Formula, Symmetry, Case, Functional, Remark, Result
monoclinic In₂Ag₂Te₃S, "C2, no. 5", electrons, HSE06 + spin-orbit coupling, -, Seebeck coefficient at 900 K (doping 1e+18 per cm³) -361 μV/K; Seebeck coefficient at 900 K (doping 1e+19 per cm³) -181 μV/K; Seebeck coefficient at 900 K (doping 1e+20 per cm³) -69 μV/K
cubic PdSrSi, "P2₁3, no. 198", electrons, r2SCAN + spin-orbit coupling, "The undoped crystal's own electrons and holes change the coefficient by 10 μV/K or more up to 10²¹ per cm³ at 300 K, up to 10²¹ at 600 K and up to 10²¹ at 900 K, and the second set's often at heavier doping and lower temperature too. Those values, of which some even have their sign reversed, hang on the overlap, and on giving electrons and holes the same relaxation time. HSE06 gives these bands no gap", Seebeck coefficient at 300 K (doping 1e+18 per cm³) 9 μV/K; Seebeck coefficient at 300 K (doping 1e+19 per cm³) 9 μV/K; Seebeck coefficient at 300 K (doping 1e+20 per cm³) 9 μV/K; Seebeck coefficient at 300 K (doping 1e+21 per cm³) 9 μV/K
CuGa2AsTe2, I-4m2, -, r2SCAN+rVV10, -, highest phonon frequency 262 cm-1; highest longitudinal phonon frequency at gamma 262 cm-1; mean phonon frequency 150 cm-1; Debye temperature of the mean phonon frequency 287 K; widest phonon gap 0 cm-1; zero point energy 27.8 meV/atom
monoclinic Ga₂InN₃, "Cc, no. 9", -, r²SCAN, -, elastic constant (C11) 323 GPa; elastic constant (C12) 118 GPa; elastic constant (C13) 86.8 GPa; elastic constant (C22) 323 GPa; elastic constant (C23) 90.2 GPa; elastic constant (C33) 338 GPa
Ca2Sn, Pnma, -, HSE06 + spin-orbit coupling, -, undoped carriers of each sign (300 K) 6.1e+15 per cm³; undoped carriers of each sign (600 K) 8.9e+17 per cm³; undoped carriers of each sign (900 K) 6.8e+18 per cm³
monoclinic Ni₄B₃, -, -, PBEsol, -, resistivity at 300 K 34.0 μΩ cm
trigonal CaGeSeO₆, "P3̄1c, no. 163", absolute temperature 600 K, r²SCAN, -, lattice thermal conductivity (a) 7.8 W/(m K); lattice thermal conductivity (b) 7.8 W/(m K); lattice thermal conductivity (c) 3.2 W/(m K)
hexagonal TlMgSm, "P6̄2m, no. 189", -, HSE06, -, undoped conductivity over relaxation time (300 K) 39 ×10¹⁸ per Ω m s; undoped conductivity over relaxation time (600 K) 39 ×10¹⁸ per Ω m s; undoped conductivity over relaxation time (900 K) 41 ×10¹⁸ per Ω m s